Computed values

* tetragonal InZrPd₂ intermetallic in P4/mmm, #123: hybrid DFT (HSE06) (remark: doubtful: it includes the strain energy of another functional's geometry) formation energy -0.78 eV/atom
* InAl3P2As2 in Amm2, +3.6% uniaxial strain along [100]: GFN1-xTB (tight binding) volume 22.8 Å³/atom
* cubic YCu₄Al intermetallic in F4̄3m, #216: DFT-PBEsol volume 14.4 Å³/atom
* H in Pa-3, at 2 GPa: HSE06+D3 mean distance to the nearest neighbour 0.743 Å, shortest distance from H to its first shell of neighbours 0.743 Å, longest distance from H to its first shell of neighbours 0.743 Å
* tetragonal Al₄Ga intermetallic in I4/m, #87: DFT (r2SCAN) density of states within about 0.2 eV of the Fermi level 0.356 states/eV per atom
* monoclinic ScMo₅ intermetallic in C2/m, #12, at p = 6 GPa: hybrid DFT (HSE06) volume 15.6 Å³/atom
* Au2AgZn in Fm-3m, at 16 GPa: DFT (LDA) density of states within about 0.2 eV of the Fermi level 0.257 states/eV per atom, mean Fermi velocity 14.05 10⁵ m/s
* monoclinic B1 Ga3 P4 in Cm, #8: DFT (r2SCAN) mean distance from B to its 4 nearest neighbours 2.105 Å, mean distance from Ga to its 4 nearest neighbours 2.327 Å
* In2SeS in Pmn21: DFT (LDA) (remark: doubtful: it relaxed to a cell whose proportions differ from the given one's by over 8%) volume 23.7 Å³/atom
* orthorhombic Ti₂TaAl₅ intermetallic in Pmmm, #47: MS-PBEl volume 16.1 Å³/atom
* monoclinic CoPt₃ intermetallic in C2/m, #12, biaxial ε_∥ = +2.4%, (001) plane: MEAM (force field) (remark: without LO-TO splitting) highest zone-center phonon frequency 263 cm-1
* orthorhombic BaCa₃S₄ (barium calcium sulfide) in Cmmm, #65, [001]–[100] shear strain: +3%: DFT-PBEsol energy relative to the unstrained cell 3.584 meV/atom, shear stress 1.551 GPa